{"formula": "low-density a-InGaZnO₄ model with ρ = 5.24 g·cm⁻³", "case": "O atom (bonded to 1 In, 1 Ga and 1 Zn; 2.89 Å from the defect) at interstitial H (charge -1; as H on metal; nearest metals In at 1.9 Å, In at 2.1 Å, Ga at 3.1 Å, Ga at 3.1 Å and Zn at 3.4 Å)", "xc": "r2SCAN meta-GGA", "remark": "not checked against measurements; a learned potential made the glass; usually not the lowest form at this charge; without the cell's charged background, about 0.2 eV higher per unit of positive charge; with the core hole its sign may differ", "initial-state O 1s binding energy relative to the average for oxygen in the defect-free film [eV]": -0.16, "initial-state ΔBE(O 1s) vs. the same atom without the defect [eV]": -0.18}